DFT results

Q: What does HSE06 on r2SCAN geometries give for an H atom (neighbours Ga at 1.54 Å (which has 3 O); nearest O at 2.68 and 2.71 Å) at an O vacancy holding one H (charge -1; as H on metal; the missing O was bonded to 1 Ga and 3 Zn; nearest metals Zn at 1.8 Å, Zn at 1.9 Å, Zn at 1.9 Å, Ga at 2.3 Å and Zn at 3.2 Å) in Ga-Zn-O in the amorphous phase (Ga:Zn at. ratio 1:2) (remark: such values missed their lab check, which had only other elements; a learned potential made the glass; metals trap two of the electrons, and in HSE06 such forms are almost never as stable as charge +1)?
A: The quadrupole coupling C_Q of ²H is 0.081 MHz and the field-gradient asymmetry η is 0.04.

Task: estimate the HSE06 on r2SCAN geometries result for an H atom (of a hydroxyl; nearest O at 0.969 and 1.94 Å; its O has Ga at 1.88 Å (which has 5 O), Ga at 1.98 Å (5 O)) at interstitial H (charge -1; as a hydroxyl; nearest metals Ga at 2.3 Å, Ga at 2.3 Å, Zn at 2.8 Å, Zn at 3.0 Å and In at 3.0 Å) in amorphous In-Ga-Zn oxide (In:Ga:Zn = 1:2:1) (remark: such values missed their lab check, which had only other elements; a learned potential made the glass; metals trap two of the electrons, and in HSE06 such forms are almost never as stable as charge +1; includes a lasting rearrangement of the glass).
Answer: quadrupole coupling C_Q of ²H 0.283 MHz and field-gradient asymmetry η 0.07

Q: What does HSE06 on r2SCAN geometries give for an H atom (neighbours Zn at 1.74 Å (which has 4 O), Zn at 1.78 Å (3 O); nearest O at 2.52 and 2.89 Å) at an O vacancy with one H 2.3 Å away (charge -1; as H on metal; the missing O was bonded to 1 In and 3 Zn; the metals nearest to the vacant site are In at 1.9 Å, Zn at 2.0 Å, Zn at 2.2 Å, Zn at 2.2 Å and In at 3.0 Å) in amorphous In-Zn oxide (In:Zn = 1:1) (remark: such values missed their lab check, which had only other elements; a learned potential made the glass; it may ionize in a larger cell; metals trap two of the electrons, and in HSE06 such forms are almost never as stable as charge +1; the sign means little, as η is near 1)?
A: The quadrupole coupling C_Q of ²H is -0.034 MHz and the field-gradient asymmetry η is 0.91.

Q: What does DFT (r2SCAN) give for an H atom (neighbours Zn at 1.74 Å (which has 3 O), In at 1.90 Å (5 O); nearest O at 2.46 and 2.48 Å) at an O vacancy with one H 3.8 Å away (charge -1; as H on metal; the missing O was bonded to 3 In and 1 Zn; the metals nearest to the vacant site are Zn at 1.8 Å, In at 1.8 Å, In at 2.2 Å, Zn at 2.9 Å and In at 3.2 Å) in In-Zn-O in the amorphous phase (In:Zn at. ratio 2:1) (remark: such values missed their lab check, which had only other elements; a learned potential made the glass; it may ionize in a larger cell; metals trap two of the electrons, and in HSE06 such forms are almost never as stable as charge +1)?
A: The quadrupole coupling C_Q of ²H is 0.052 MHz and the field-gradient asymmetry η is 0.39.